formula & space group & functional & result \\
\hline
Sc6As5Te & C2/m & r²SCAN & average QTAIM charge of Sc 1.66 e; average QTAIM charge of As -1.74 e; average QTAIM charge of Te -1.29 e \\
tetragonal FePd$_{2}$ & I4/mmm & r²SCAN & reflectivity for light of wavelength 450 nm 61 %; reflectivity for light of wavelength 550 nm 61 %; reflectivity for light of wavelength 633 nm 58 %; reflectivity for light of wavelength 650 nm 58 % \\